First-principles data

With r²SCAN, we obtain for 3C-SiC (F-43m) with Te on 6.25% of the C sites (3.0×10²¹ cm⁻³) (periodic array of neutral dopants, at the undoped r2SCAN lattice, no spin-orbit coupling) (remark: not checked against measurements) a doping-induced shift of the lowest level of the split conduction band edge of -1.521 eV, a fraction of conduction-band-edge spectral weight in the lowest of the split levels of 31 %, a ΔEC on doping, 2nd-lowest sublevel of the split edge of 0.131 eV and a spectral weight of the second-lowest level formed by splitting of the conduction band edge Ec of 66 %.